Calculated properties

A neutral lithium interstitial (Liᵢ) in tetragonal Al₂Ga₃Sc₃N₈ (P4̄, No. 81) (32-atom supercell, elemental reference states) was studied in PET-MAD-S 1.6 (machine-learned potential), where its ΔEf equals -0.36 eV.

A neutral vacancy on the cesium sublattice (V_{Cs}) in tetragonal NbCs₂SBr₅ (I4mm, No. 107) (36-atom supercell, elemental reference states) was studied in HSE06 hybrid DFT (remark: doubtful: it includes the strain energy of another functional's geometry), where its ΔEf equals 5.34 eV.

Within HSE06 hybrid DFT, a neutral vacancy on the niobium sublattice (V_{Nb}) in cubic Co₆NbTi (Fm3̄m, No. 225) (32-atom supercell, elemental reference states) (remark: doubtful: it includes the strain energy of another functional's geometry) is found to have a ΔEf of -7.71 eV.

Within AM05, neutral interstitial tellurium (Teᵢ) in trigonal ZnHgSeTe (P3m1, No. 156) (32-atom supercell, elemental reference states) (remark: doubtful: it includes the strain energy of another functional's geometry) is found to have a ΔEf of 2.78 eV.

Within PET-OMat-S (machine-learned potential), a neutral carbon interstitial (Cᵢ) in tetragonal Rh₆HfSb (P4/mmm, No. 123) (32-atom supercell, elemental reference states) is found to have a ΔEf of -0.33 eV.

A neutral palladium-on-gallium antisite defect (Pd_{Ga}) (site 1 of 3) in orthorhombic Ga₄PdPt₃Ba₂ (C222, No. 21) (30-atom supercell, elemental reference states) was studied in HSE06 hybrid DFT (remark: doubtful: it includes the strain energy of another functional's geometry), where its ΔEf equals 0.47 eV.

Neutral interstitial palladium (Pdᵢ) in hexagonal PdTi₂N (P6₃/mmc, No. 194) (32-atom supercell, elemental reference states) was studied in DFT-LDA (remark: doubtful: it includes the strain energy of another functional's geometry), where its ΔEf equals 3.24 eV.

Within r2SCAN meta-GGA, a neutral vacancy on the yttrium sublattice (V_{Y}) in hexagonal Pd₆YCa (P6̄m2, No. 187) (48-atom supercell, elemental reference states) is found to have a ΔEf of 5.52 eV.